Task: estimate the PET-OMAD-S (machine-learned potential) result for WGeSi in I4mm.
Answer: shear modulus (Hill average) 152.8 GPa, Young's modulus (Hill average) 365.1 GPa, elastic constant C11 362.7 GPa, elastic constant C12 119.4 GPa, elastic constant C13 96.08 GPa and elastic constant C33 451.7 GPa

Task: estimate the MACE-MPA-0 (machine-learned potential) result for Rh3Ag3Sb2 in P4mm.
Answer: shear modulus (Hill average) 33.85 GPa, Young's modulus (Hill average) 91.93 GPa, elastic constant C11 163.0 GPa, elastic constant C12 96.46 GPa, elastic constant C13 86.13 GPa and elastic constant C33 123.1 GPa

Q: What does PET-OMat-S (machine-learned potential) give for CaTiMn4Si4 in C2/m?
A: The shear modulus (Hill average) is 61.21 GPa and the Young's modulus (Hill average) is 158.6 GPa.

Task: estimate the PET-OMAD-S (machine-learned potential) result for Ga4BAs5 in R3m.
Answer: shear modulus (Hill average) 42.05 GPa, Young's modulus (Hill average) 105.9 GPa, elastic constant C11 131.5 GPa, elastic constant C12 46.06 GPa, elastic constant C13 36.93 GPa and elastic constant C33 158.0 GPa

Task: estimate the SevenNet-0 (machine-learned potential) result for Cu2InAlO4 in C2/m.
Answer: shear modulus (Hill average) 46.89 GPa, Young's modulus (Hill average) 126.5 GPa, Poisson's ratio (Hill average) 0.349, longitudinal speed of sound in a polycrystal 5.995 km/s, transverse speed of sound in a polycrystal 2.885 km/s and elastic Debye temperature 418.7 K

Task: estimate the PET-MAD-S 1.6+D3(BJ) (machine-learned potential) result for Sn2Ge2SSe7 in Cm.
Answer: shear modulus (Hill average) 17.83 GPa and Young's modulus (Hill average) 46.24 GPa

Q: What does Tersoff (force field) give for BC8 Ge?
A: The shear modulus (Hill average) is 37.67 GPa, the Young's modulus (Hill average) is 96.27 GPa, the energy relative to the diamond structure is 262.9 meV/atom, the Poisson's ratio (Hill average) is 0.278, the Vickers hardness (empirical estimate) is 5.689 GPa and the longitudinal speed of sound in a polycrystal is 4.615 km/s.
As measured, Ge (Fd-3m) has a shear modulus of 56.4 GPa (isotropic-solid value), a Young's modulus of 138 GPa, a Poisson's ratio of 0.28, a microindentation hardness of 800 kgf/mm² (single crystal) and a longitudinal speed of sound of 5400 m/s.

Task: estimate the SevenNet-l3i5 (machine-learned potential) result for half-Heusler TaFeSb in F-43m.
Answer: shear modulus (Hill average) 58.79 GPa, Young's modulus (Hill average) 158.9 GPa, elastic constant C11 276.1 GPa, elastic constant C12 129.8 GPa, elastic constant C44 50.79 GPa and Poisson's ratio (Hill average) 0.352

Q: What does DFT-PBE give for willemite-II Si3N4?
A: The shear modulus (Hill average) is 149.4 GPa, the Young's modulus (Hill average) is 374.2 GPa, the elastic constant C11 is 371.8 GPa, the elastic constant C12 is 192.2 GPa and the elastic constant C44 is 210.1 GPa.
Experimentally, Si3N4 (phase not stated) has a Young's modulus of 300 GPa (ceramic, approximate). Experimentally, Si3N4 (β, P63/m) has a shear modulus of 123 GPa.

Task: estimate the MACE-MPA-0 (machine-learned potential) result for MnCd2S3 in I-4m2.
Answer: shear modulus (Hill average) 13.56 GPa, Young's modulus (Hill average) 37.43 GPa, highest zone-centre vibration of the computed cell 282.4 cm⁻¹, Poisson's ratio (Hill average) 0.380, longitudinal speed of sound in a polycrystal 4.080 km/s and transverse speed of sound in a polycrystal 1.796 km/s

Q: What does PET-OMat-S (machine-learned potential) give for TiNbSi2 in Pmm2?
A: The shear modulus (Hill average) is 60.78 GPa, the Young's modulus (Hill average) is 159.8 GPa, the Poisson's ratio (Hill average) is 0.315, the longitudinal speed of sound in a polycrystal is 6.519 km/s, the transverse speed of sound in a polycrystal is 3.391 km/s and the elastic Debye temperature is 453.4 K.

Task: estimate the Tersoff (force field) result for zinc-blende SiGe in F-43m.
Answer: shear modulus (Hill average) 56.96 GPa, Young's modulus (Hill average) 140.1 GPa, energy relative to the Imm2 structure 2.63 meV/atom, Poisson's ratio (Hill average) 0.230, Vickers hardness (empirical estimate) 8.601 GPa and longitudinal speed of sound in a polycrystal 6.424 km/s

Task: estimate the PET-OMat-S (machine-learned potential) result for Ge2V2Te5 in P-3m1.
Answer: shear modulus (Hill average) 14.79 GPa, Young's modulus (Hill average) 37.34 GPa, elastic constant C11 45.48 GPa, elastic constant C12 14.86 GPa, elastic constant C13 17.70 GPa and elastic constant C33 44.26 GPa

Q: What does MACE-MPA-0 (machine-learned potential) give for TiOsAs in P31m?
A: The shear modulus (Hill average) is 77.34 GPa, the Young's modulus (Hill average) is 206.4 GPa, the Poisson's ratio (Hill average) is 0.335, the longitudinal speed of sound in a polycrystal is 5.246 km/s, the transverse speed of sound in a polycrystal is 2.615 km/s and the elastic Debye temperature is 351.7 K.

Task: estimate the SevenNet-l3i5 (machine-learned potential) result for MgCdZnS3 in P3m1.
Answer: shear modulus (Hill average) 18.95 GPa, Young's modulus (Hill average) 51.24 GPa, elastic constant C11 86.56 GPa, elastic constant C12 43.33 GPa, elastic constant C13 39.96 GPa and elastic constant C33 100.3 GPa

Q: What does DFT-PBE give for Ba6GaN5 in P63/mcm?
A: The shear modulus (Hill average) is 12.96 GPa, the Young's modulus (Hill average) is 35.83 GPa, the elastic constant C11 is 80.85 GPa, the elastic constant C12 is 47.83 GPa, the elastic constant C13 is 25.30 GPa and the elastic constant C33 is 99.98 GPa.